DFT results

When BaSr2Sn3O9 [P4/mmm] (-0.8% biaxial strain in the (001) plane) is calculated with PBEsol, the cell parameter a is 4.052 Å, the cell parameter along the c axis is 12.30 Å, the density ρ is 6.681 g/cm3, the average nearest-neighbour interatomic distance is 2.197 Å, the d_min(Sr–first shell) is 2.855 Å and the longest Sr–neighbour distance in the first coordination sphere is 2.866 Å.
We ran EAM (force field) on Fe3Pt4Ni5 [Amm2] (+1.5% biaxial strain in the (010) plane) and found that its volume per atom is 12.2 Å3/atom.